DFT results

HfZr₃N₄ (#123), F_{N} (next to 6 Zr), 1 out of 16
functional: HSE
electronic DOS in a window of about ±0.4 eV centered on the Fermi energy: 0.300 states/eV per atom

Ta₂V₃Ni (#166), Va_{Ta}⁰, 24-atom host supercell
functional: GGA-PBEsol
electronic DOS in a window of about ±0.4 eV centered on the Fermi energy: 1.122 states/eV per atom

PdPt₅B₄ (#5)
functional: r²SCAN+rVV10
electronic DOS in a window of about ±0.4 eV centered on the Fermi energy: 0.142 states/eV per atom

BaTaRuAs₂ (#119), Sb_{As}, 1 out of 10
functional: MS0
electronic DOS in a window of about ±0.4 eV centered on the Fermi energy: 0.484 states/eV per atom

RhNi₃Al₄ (#123)
functional: OFR2
electronic DOS in a window of about ±0.4 eV centered on the Fermi energy: 0.419 states/eV per atom

Hf₂TiRu₄Al (#47)
functional: r²SCAN+SOC
electronic DOS in a window of about ±0.4 eV centered on the Fermi energy: 0.351 states/eV per atom
ΔE_mix vs. Pmmm Hf₃Ru₄Al and Pmmm Ti₃Ru₄Al: 18.79 meV/atom

Ti₃NbGe₅Si₃ (#3), Bi_{Ge} (next to 4 Ge, 1 Nb, 5 Si and 4 Ti), 1 out of 15
functional: v2-sregTM
electronic DOS in a window of about ±0.4 eV centered on the Fermi energy: 0.333 states/eV per atom

6H-BaFeO3 (P63/mmc)
functional: DFT-LDA
electronic DOS in a window of about ±0.4 eV centered on the Fermi energy: 0.257 states/eV per atom
spin polarization near the Fermi level: -57.56 %
maximum atom-resolved spin moment: 3.459 μ_B

Mg₃Ag₂Ga₉ (#12), Pb_{Ag}, 1 out of 4
functional: r²SCAN+SOC
electronic DOS in a window of about ±0.4 eV centered on the Fermi energy: 0.317 states/eV per atom

HfPd₉Bi₂ (#123), Va_{Pd}⁰ (site 2 of 4), 24-atom host supercell
functional: HSE
electronic DOS in a window of about ±0.4 eV centered on the Fermi energy: 0.360 states/eV per atom

Y₂Pd₄CuGa₃ (#21), Ni_{Pd} (site 2 of 3), 1 out of 12
functional: GGA-PBEsol
remark: doubtful: it relaxed to a cell whose proportions differ from the given one's by over 8%
electronic DOS in a window of about ±0.4 eV centered on the Fermi energy: 0.520 states/eV per atom

Ge6C (C2/m), P substituting for Ge (site 5 of 6), 1 in 24
functional: optB88-vdW
electronic DOS in a window of about ±0.4 eV centered on the Fermi energy: 0.109 states/eV per atom